Compound & Space group & Case & Theory & Remark & Result \\
\hline
bare amorphous Al2O3 & - & surface O atom (bonded to 2 Al, and to B of the adsorbate; 0.2 Å above the adsorbate-free surface's top heavy atom; one of 2 alike) beside reacted BCl3 (split into BCl2 (on Al and O) and Cl (on Al)), coverage 0.90 per nm² & r²SCAN on r²SCAN+rVV10 geometries & one small patch, and a learned potential made the glass; other products may be lower & O Bader charge (ground state) -1.64 e; Bader charge on core-ionised O, counting the hole's positive charge -0.94 e; spread of the O 1s initial-state shifts across like atoms (highest minus lowest) 0.07 eV \\
MgO (magnesium oxide) & Fm-3m & boron-vacancy pair (BMg–VMg), charge -1, atom: O with 1 B at 1.46 Å and 4 Mg at 2.11 to 2.27 Å, 1.5 Å from the defect & DFT-r2SCAN & - & net Bader charge on O in the ground state -1.67 e; shift in the QTAIM atomic charge of O from its value in the defect-free crystal 0.00 e \\